Computed values

Sc₂AsPO₆ (R3m) / DFT-PBEsol / computed Eg^dir: 3.657 eV
MoPtCu (P-6m2) / DFT-r2SCAN / computed band gap: 0.00 eV
In₂S₂Se (Immm) / revM06 / computed Eg^dir: 3.013 eV
Ca₄GeTe₅ (I4/mmm) / r2SCAN+rVV10 / mh* (harmonic average over directions): 0.165 m_0
Bi₂Ca₂Sr₂S (I4/mmm), -4.5% uniaxial strain along [001] / evGW0@r2SCAN / computed band gap: 1.15 eV
Li₂RbSb (R3̄m) / DFT-HSE06 / computed Eg^dir: 1.153 eV / mh* (harmonic average over directions): 0.323 m_0
ZnCs₄Sb₂ (R3̄m) / DFT-HSE06 (remark: doubtful: two programs disagree under PBEsol) / length of lattice vector c: 30.46 Å
Mo4S5Se3 (Cm) / r2SCAN+D3(BJ) / formation energy from the elements: -0.95 eV per atom
V (Fddd) / DFT-PBEsol / average DOS within approximately ±0.2 eV of the Fermi level: 1.298 states/eV per atom / average vF: 4.025 10⁵ m/s
Ca₂GeSe₃ (P3̄m1) / DFT-HSE06 / computed band gap: 2.19 eV
Al₃Cu₄Ti (I4/mmm) / DFT-PBEsol / unit-cell parameter a: 4.022 Å / length of lattice vector c: 13.00 Å / mass per unit volume: 6.049 g cm⁻³ / average nearest-neighbor distance ⟨dNN⟩: 2.539 Å
Mo₃TeS₈ (R3̄m) / DFT-HSE06 / computed band gap: 0.00 eV
WVCN (R3̄m) / DFT-PBEsol / mass per unit volume: 11.39 g cm⁻³ / average nearest-neighbor distance ⟨dNN⟩: 2.077 Å / unit-cell parameter a: 2.985 Å / length of lattice vector c: 29.57 Å / avg. NN distance at the W site (6 neighbors): 2.169 Å
ScLi₃As₂ (P3̄m1), on the lattice of Li3GdAs2 / DFT-PBEsol / average nearest-neighbor distance ⟨dNN⟩: 2.611 Å / avg. NN distance at the Sc site (6 neighbors): 2.893 Å
MgLaCuGa2 (I-4m2) / MACE-MPA-0 (machine-learned potential) / formation energy from the elements: -0.42 eV per atom
ordered ZnGeP₁.₅Sb₀.₅ (C2) / DFT-r2SCAN / mh* (harmonic average over directions): 0.183 m_0
TiZr₂ (I4/mmm) / DFT-r2SCAN / average DOS within approximately ±0.4 eV of the Fermi level: 1.685 states/eV per atom / direction-averaged Drude plasma frequency: 4.880 eV / bare in-plane plasma frequency ωp,ab: 4.799 eV / bare c-axis plasma frequency ωp,c: 5.038 eV / product of resistivity and electron mean free path, averaged over directions: 7.722 10⁻¹⁶ Ω m² / basal-plane resistivity scaling figure of merit (ρ0λ): 7.939 10⁻¹⁶ Ω m²
BiTiLaO₆ (P312) / DFT-r2SCAN / mass per unit volume: 6.334 g cm⁻³ / average nearest-neighbor distance ⟨dNN⟩: 2.043 Å / unit-cell parameter a: 5.359 Å / length of lattice vector c: 5.185 Å / avg. NN distance at the Ti site (6 neighbors): 1.975 Å
ordered CdS₀.₂₅Se₀.₅Te₀.₂₅ (Pmm2) / PET-OMAD-S (machine-learned potential) / volume per atom: 28.7 Å3/atom
Mg₂Sc (Cmcm) / optB86b-vdW (remark: doubtful: it includes the strain energy of another functional's geometry) / formation energy from the elements: 0.00 eV per atom
InSn₃Au₂ (P6̄m2) / SevenNet-l3i5 (machine-learned potential) / formation energy from the elements: -0.03 eV per atom
ordered Ga₀.₂Al₀.₈N (I4/m), at 16 GPa / DFT-HSE06 / computed band gap: 5.34 eV
MoTi₂TaP₄ (Pmm2) / PET-OMat-S (machine-learned potential) / bulk modulus B0: 157 GPa
Ca2Al2O5 (Fmmm) / DFT-r2SCAN / average electron effective mass: 0.47 m_0